First-principles data

| Crystal | Symmetry | Case | Method | Remark | D(E) averaged from about 0.4 eV below to about 0.4 eV above EF [states/eV per atom] |
|---|---|---|---|---|---|
| HfZrTi2N4 | Cmmm, orthorhombic | Pb-on-Hf substitution, 1 out of 4 | DFT (LDA) | - | 0.409 |
| WTaS2Se2 | P-6m2 | neutral W-on-Ta antisite, 24-atom cell | PBE+D3(BJ) | - | 0.305 |
| TaW2MoSe8 | Pmm2, orthorhombic | Bi-on-Se substitution (next to 1 Mo and 2 W), 1 out of 16 | DFT-PBE | doubtful | 0.395 |
| Ta2Nb3N5 | P-6m2 | C substituting for N (next to 3 Nb and 3 Ta), 20% C | DFT-PBEsol | - | 0.282 |
| Zr2TiN3 | P2/m, monoclinic | Pb-on-Zr substitution (site 3 of 3), 1 out of 8 | DFT-PBE | - | 0.375 |
| YB12 | Fm-3m, cubic | - | DFT-PBE | doubtful | 0.075 |
| Pd2Si | P31m | Ge substituting for Si (site 2 of 2), 1 in 9 | DFT-PBEsol | - | 0.212 |
| BiSb3 | R3m, rhombohedral | - | DFT-PBEsol | - | 0.242 |